Ge(100)-(2×1) with two H per dimer, one on each dimer atom, reaction MoOCl4 → MoOCl3* + Cl*, slab cell with a surface area of 1.28 nm²
functional: r²SCAN+rVV10
Mo-Ge distance in the product between the atoms that were meant to bond: 3.31 Å
length of the new Cl-Ge bond in the product: 2.35 angstrom

bare (111) face of copper, reaction Ru(acac)3 → Ru(acac)2* + acac* (Ru(acac)3 = tris(acetylacetonato)ruthenium), slab cell with a surface area of 1.48 nm²
functional: optB88-vdW//r²SCAN+rVV10
remark: r2SCAN+rVV10 missed its lab check on barriers; the saddle may be that of another motion
ΔE_TS (vs. separated reactants): -0.36 eV